Computed values

Compound; Symmetry; System; Theory; Volume [Å³ per atom]
LiO2I; Cmcm; -; r2SCAN+D3(BJ); 15.8
LaY4In5; P4/mmm; -; r²SCAN; 27.3
Mo₄VSTe₉; Cm; -; rVV10; 25.9
ordered NbSi₂.₅Ge₁.₅C₂; R3m; at 1 GPa; MACE-MPA-0 (machine-learned potential); 14.7
CsKMoOF₅; Imm2; +2% biaxial strain in the (010) plane; SevenNet-l3i5 (machine-learned potential); 22.2
ordered AgCd₀.₅Zn₁.₅GaS₄; P1; at 8 GPa; PBEsol; 19.1
CrAs₂Se₆; R3; +0.8% biaxial strain in the (0001) plane; rev-vdW-DF2; 26.2
CaLaNi₄As₄; P4/mmm; -; SevenNet-0 (machine-learned potential); 17.1